## hexagonal Co-Ni compound Co4Ni3 in P63/m, (0001) surface, 7.9 Å thick film
PBEsol results
density of states within about 0.2 eV of the Fermi energy: 1.228 states/eV per atom
spin polarization ratio near the Fermi energy: -75.69 %
largest local magnetic moment (spin contribution): 1.800 μ_B

## tetragonal Ca-Mg-In compound CaMgIn in P4/nmm, (1 0 0) surface, 17.8 Å thick film
LDA results
remark: doubtful
density of states within about 0.2 eV of the Fermi energy: 0.561 states/eV per atom